Crystal & Case & Functional & Remark & Result \\
\hline
amorphous InGaZnO_x (In/Ga/Zn molar ratio 1/1/2) & Zn atom (bonded to 4 O; 3.85 Å from the defect) at interstitial H (charge -1; as H on metal; nearest metals Zn at 1.6 Å, In at 1.9 Å, Ga at 2.5 Å, Ga at 3.0 Å and Ga at 3.4 Å) & HSE06 on r2SCAN geometries & such values missed their lab check; a learned potential made the glass; usually not the lowest form at this charge; includes a lasting rearrangement of the glass & quadrupole coupling C_Q of ⁶⁷Zn 21.9 MHz \\
amorphous oxide of In and Zn in the atomic ratio 1:2 & Zn atom (bonded to 4 O; to 5 O without the defect; 2.17 Å from the defect) at an O vacancy (charge 0; the missing O was bonded to 1 In and 3 Zn; nearest metals Zn at 1.6 Å, In at 1.6 Å, Zn at 2.2 Å, Zn at 2.8 Å and In at 3.3 Å) & r²SCAN & such values missed their lab check; a learned potential made the glass; it may ionize in a larger cell & quadrupole coupling C_Q of ⁶⁷Zn -12.3 MHz; field-gradient asymmetry η 0.69 \\
amorphous oxide of In and Zn in the atomic ratio 1:3 & Zn atom (bonded to 4 O at 1.97 to 2.02 Å), defect-free, quenched sample 7 & r2SCAN with semicore states & such values missed their lab check; a learned potential made the glass; the sign means little, as η is near 1 & quadrupole coupling C_Q of ⁶⁷Zn 11.9 MHz \\
amorphous oxide of Ga and Zn in the atomic ratio 1:5 & Zn atom (bonded to 4 O; 3.82 Å from the defect) at an O vacancy holding one H (charge -1; as H on metal; the missing O was bonded to 4 Zn; nearest metals Zn at 1.6 Å, Zn at 1.8 Å, Zn at 1.8 Å, Zn at 2.5 Å and Zn at 3.4 Å) & r²SCAN & such values missed their lab check; a learned potential made the glass; metals trap two of the electrons, and in HSE06 such forms are almost never as stable as charge +1 & quadrupole coupling C_Q of ⁶⁷Zn -14.5 MHz; field-gradient asymmetry η 0.50 \\